DFT results

Formula & Space group & Functional & Shear modulus [GPa] & Young's modulus [GPa] \\
\hline
Ba$_2$Bi$_4$Li$_4$Sr & Immm & r2SCAN+rVV10 & 26 & 62 \\
Dy6Ni16Be7 & Fm-3m & r2SCAN & 59 & 151 \\
Mo$_3$Te$_4$ & R$\bar{3}$ & r2SCAN & 15 & 39 \\
Y3PuGe3 & R3c & r2SCAN & 43 & 106 \\
O$_4$PbTi & P2$_1$/c & r2SCAN+rVV10 & 49 & 133 \\
Hf$_5$N$_8$Ti$_2$ & Cmmm & r2SCAN & 154 & 382 \\
Cu$_4$S$_{20}$Sc$_{10}$Tl$_5$ & P$\bar{1}$ & r2SCAN+rVV10 & 34 & 87 \\
FeRh3 & Pm-3m & r2SCAN & 124 & 319 \\